Calculated properties

DFT-HSE06 gives Al interstitial migration in 4H-silicon carbide (path: the lowest for long-range travel within one plane, charge +3) (remark: not checked against measurements) a lowest principal component of the activation elastic dipole tensor, transition state minus the orientation average of the ground state (positive if the crystal expands) of -6.6 eV, an intermediate principal value of the saddle-point elastic dipole tensor relative to the orientation-averaged ground state (positive = expansive) of 0.4 eV and a highest principal value of the activation elastic dipole tensor (saddle point minus orientation-averaged ground state, positive for expansion) of 12.2 eV.